DFT results

[hybrid DFT (HSE06)] Ba1 Ca1 Sn1 (space group No. 189): calculated bandgap = 0.00 eV
[hybrid DFT (HSE06)] As6 Ba2 O11 (space group No. 2): calculated bandgap = 4.48 eV
[DFT (r2SCAN)] Cr1 H5 Rb2 (space group No. 123): calculated bandgap = 2.68 eV
[r2SCAN+U] Ni1 O6 Ru1 Sb1 (space group No. 163): calculated bandgap = 0.97 eV
[DFT (r2SCAN)] Ba6 P1 Zn2 (space group No. 14): calculated bandgap = 0.00 eV
[hybrid DFT (HSE06)] LaSbO4 (space group P21/c): calculated bandgap = 4.05 eV
[hybrid DFT (HSE06)] Bi1 In3 K4 O8 (space group No. 166): calculated bandgap = 2.64 eV
[hybrid DFT (HSE06)] As2 In3 Li1 Se2 (space group No. 115): calculated bandgap = 1.15 eV
[DFT (r2SCAN)] As3 Ge1 Rh4 Sr2 (space group No. 115): calculated bandgap = 0.00 eV
[GW (G0W0 from r2SCAN)] zinc sulfate (space group No. 216): calculated bandgap = 8.74 eV
[hybrid DFT (HSE06)] Cs1 Hf1 K1 S3 (space group No. 15): calculated bandgap = 3.21 eV
[hybrid DFT (HSE06)] K2V3MoF12 (space group R-3m): calculated bandgap = 0.00 eV
[DFT (r2SCAN)] F6 Pb2 Pd1 (space group No. 64): calculated bandgap = 1.78 eV
[hybrid DFT (HSE06)] C30H28S2 (space group No. 2): calculated bandgap = 2.75 eV
[hybrid DFT (HSE06)] As2 Cd1 Rb2 Yb1 (space group No. 115): calculated bandgap = 0.99 eV
[hybrid DFT (HSE06)] Ca1 Sn1 Sr1 (space group No. 194): calculated bandgap = 0.00 eV